DFT results

## W3S5Se, sheet, +2.25% uniaxial strain along a shortest lattice vector, other dimensions held
PBEsol results
calculated E_g (direct): 1.737 eV

## MnTe [Cmc21], -0.75% uniaxial strain along [010]
PBEsol results
harmonic mean of the directional hole effective masses: 0.721 mₑ
maximum site-projected spin moment: 4.027 Bohr magnetons
measured: MnTe (hexagonal, P63/mmc): hole mass 0.3 m_e (single crystal, 6e+18 carriers per cm³, 100 K, p-type, from thermopower and resistivity); unstrained MnTe (NiAs type, P63/mmc): ordered moment 5 μB (for Mn)

## Fe2PtNi [Pmmm, orthorhombic], +1% (001) biaxial strain
PBEsol results
mean atomic volume: 12.3 Å3/atom

## TaIrCo2 [P4/mmm]
PBEsol results
second-order elastic constant C13: 205.0 GPa
second-order elastic constant C33: 443.9 GPa
second-order elastic constant C44: 211.5 GPa
ν_H: 0.264
polycrystalline longitudinal sound velocity: 5.688 km/s
aggregate shear-wave velocity V_S: 3.219 km/s

## wurtzite ZnSe, -1% (0001) biaxial strain
PBEsol results
calculated band gap E_g: 1.08 eV
measured: unstrained ZnSe (wurtzite, P63mc): band gap 2.8 eV

## Y3Co13B2 [P6/mmm]
PBE results
heat of formation: -0.23 eV/atom

## SnSi5 [P3m1, trigonal]
GFN1-xTB (tight binding) results
frequency of the lowest Γ-point optical mode (negative values denote imaginary frequencies): 51.57 cm^-1

## ZrSiO4 [Cmmm, orthorhombic]
WC results
remark: doubtful: it includes the strain energy of another functional's geometry
heat of formation: -2.93 eV/atom
measured: ZrSiO4 (α, I41/amd): formation enthalpy -2031.2 kJ/mol (298 K)

## CoRuGeSi [P21]
LDA results
remark: doubtful
mean density of states in a window of roughly ±0.2 eV centred on E_F: 0.734 states/eV per atom

## Co3Ru [P-6m2, hexagonal]
PBEsol results
heat of formation: 0.11 eV/atom

## Ga5AlN5P [Cm, monoclinic]
SevenNet-l3i5 (machine-learned potential) results
shear modulus (VRH average): 65.22 GPa
Hill Young's modulus E_H: 168.5 GPa
ν_H: 0.292
hardness (Vickers, empirical estimate): 9.848 GPa
polycrystalline longitudinal sound velocity: 6.556 km/s
aggregate shear-wave velocity V_S: 3.554 km/s

## Ba2ZrTiO6 [P4mm]
PBE results
ε(0): 70.8